{"compound": "YNiSn2", "space_group": "Cmcm", "method": "DFT-r2SCAN", "volume-normalized absorption cross section of a small nanosphere in water (400–700 nm) [μm²/μm³]": 14, "volume-normalized absorption cross section of a small nanosphere in water (700–1350 nm) [μm²/μm³]": 5.9}
{"compound": "Pt2AuGe4", "space_group": "R-3m", "method": "DFT-r2SCAN", "bulk resistivity times mean free path along the axis where the product is largest [×10⁻¹⁶ Ω m²]": 25.2}
{"compound": "SrNi2B2", "space_group": "Cmcm", "method": "DFT-r2SCAN", "average interband ε₂ between 800 and 2500 nm": 12}
{"compound": "NbH", "space_group": "Cccm", "method": "DFT-r2SCAN", "volume-normalized absorption cross section of a small nanosphere in water (400–700 nm) [μm²/μm³]": 14, "volume-normalized absorption cross section of a small nanosphere in water (700–1350 nm) [μm²/μm³]": 5.2}
{"compound": "In2GeF6", "space_group": "Fm-3m", "method": "r2SCAN + SOC", "spin splitting of the valence band [meV]": 0.00, "coefficient α of the SOC-induced valence-band spin splitting [eV Å]": 0.00, "conduction-band spin splitting [meV]": 0.00, "conduction-band spin-splitting coefficient α [eV Å]": 0.00}
{"compound": "FeTi3V2(PO4)6", "space_group": "R3", "method": "r2SCAN+U", "Pugh's ratio B/G": 2.18, "longitudinal elastic wave velocity (v_l) [km s⁻¹]": 8.09, "speed of sound (transverse waves) [km s⁻¹]": 4.32, "average sound velocity [km s⁻¹]": 4.82, "θ_D [K]": 623, "κ_ph,min [W/mK]": 1.8}
{"compound": "MgCu3Zn9", "space_group": "C2/m", "method": "DFT-r2SCAN", "NN Cu–Zn separation [Å]": 2.46, "NN Mg–Zn separation [Å]": 2.97}
{"compound": "BaAsO2Cl", "space_group": "Cmcm", "method": "DFT-r2SCAN", "energy separation between the two highest valence bands [eV]": 1.16}